Computed values

r²SCAN run on Mo (Im-3m), Pt on Mo's site at the top of the slip by 1/2[11-1] on (112) finished: QTAIM charge of Pt in the site adjacent to the fault plane = -1.30 e, d_NN(Pt), site closest to fault plane = 2.676 Å, Bader charge on Pt in the bulk-like region far from the fault = -1.36 e, shortest interatomic distance to Pt at a site far from the fault = 2.78 Å, defect relaxation volume away from the fault, in the bulk-like region = -0.3 Å³